First-principles data

formula; space group; case; experimental value; functional; result
Sr2P2O7; C2/m; -; Sr2P2O7 (α, Pna21): density 3.65 g/cm³ (X-ray); DFT (PBEsol); "lattice constant a 7.147 angstrom; b 9.602 angstrom; unit-cell parameter c 4.770 angstrom; crystal density 3.594 g cm⁻³; average nearest-neighbor distance ⟨dNN⟩ 1.707 angstrom; conventional-cell β 99.71 °"
4H-NbSe2; -; -; a = 3.44, c = 25.24 Å (4Ha); r²SCAN+D3(BJ); "lattice constant a 3.460 angstrom; unit-cell parameter c 25.31 angstrom"
LaCrOSe2; C2/m; Co at the Cr position (CoCr) (12-fold site), 1-in-6 replacement; -; DFT (PBEsol); "lattice constant a 11.60 angstrom; b 3.842 angstrom; unit-cell parameter c 8.186 angstrom; average distance from the dopant site to its 2 nearest neighbors 1.952 angstrom; change in average atomic volume -0.697 %"
Ti2ZnSb3; P-4m2; -; -; r2SCAN meta-GGA; "lattice constant a 3.826 angstrom; unit-cell parameter c 8.275 angstrom"
TaMo5; P-3m1; -; -; r2SCAN meta-GGA; "lattice constant a 4.493 angstrom; unit-cell parameter c 5.481 angstrom; crystal density 11.45 g cm⁻³; average nearest-neighbor distance ⟨dNN⟩ 2.733 angstrom; minimum interatomic distance 2.730 angstrom"
Hf2ZrMo3N6; P-62m; -; -; r2SCAN meta-GGA; "lattice constant a 5.114 angstrom; unit-cell parameter c 5.820 angstrom; crystal density 10.33 g cm⁻³; average nearest-neighbor distance ⟨dNN⟩ 2.200 angstrom; minimum interatomic distance 2.156 angstrom"
CuAlTe2; I-42d; Sn substituting for Te, 1 in 16; -; r2SCAN meta-GGA; "lattice constant a 6.027 angstrom; unit-cell parameter c 12.09 angstrom; average distance from the dopant site to its 4 nearest neighbors 2.634 angstrom; change in average atomic volume 0.150 %"
ordered Cd0.5Zn0.5Te; P3m1; -; -; r2SCAN meta-GGA; "lattice constant a 4.461 angstrom; unit-cell parameter c 7.391 angstrom"
Pd3Te8; R-3; -; -; r2SCAN meta-GGA; "lattice constant a 9.499 angstrom; unit-cell parameter c 10.81 angstrom"
ZrNiCuSi2; I-4m2; -; -; r2SCAN meta-GGA; "lattice constant a 3.740 angstrom; unit-cell parameter c 9.912 angstrom"
Ti3Rh4Au; R-3m; -; -; r2SCAN meta-GGA; "lattice constant a 4.369 angstrom; unit-cell parameter c 21.55 angstrom"
Ca2AgCu4As3; C222; Si at the As position (SiAs) (4-fold site), 1-in-9 replacement; -; r2SCAN meta-GGA; "lattice constant a 5.809 angstrom; b 5.828 angstrom; unit-cell parameter c 10.35 angstrom; average distance from the dopant site to its 4 nearest neighbors 2.440 angstrom; change in average atomic volume -0.539 %"
Ru4NiAl5; P4/mmm; -; -; r2SCAN meta-GGA; "lattice constant a 2.980 angstrom; unit-cell parameter c 14.64 angstrom"
LaVO4; I41/a; Cl substituting for O, 6.25% Cl; -; HSE06 hybrid DFT; "lattice constant a 5.283 angstrom; unit-cell parameter c 12.02 angstrom; average distance from the impurity site to its closest neighbour 2.400 angstrom; change in average atomic volume 4.430 %"
MoCu2Al6; P-3m1; W substituting for Mo, 1 in 4; -; r2SCAN meta-GGA; "lattice constant a 3.954 angstrom; unit-cell parameter c 10.93 angstrom; average distance from the dopant site to its 8 nearest neighbors 2.685 angstrom; change in average atomic volume 0.008 %"
In2Al4PSb5; P1; -; -; r2SCAN meta-GGA; "lattice constant a 4.382 angstrom; b 7.593 angstrom; unit-cell parameter c 11.56 angstrom"